r²SCAN+rVV10 run on HfF4(-111), top Hf atom (originally bonded to 6 F) carrying 3 H (the surface has 3 F fewer), cell area 1.78 nm² finished: Bader charge of the Hf atom = 2.67 e, total ligand charge from Bader analysis = -1.63 e, displacement of the Hf atom toward the vacuum = -0.37 angstrom, length of the shortest bond between Hf and a surface atom = 2.09 angstrom, number of remaining Hf–surface bonds = 2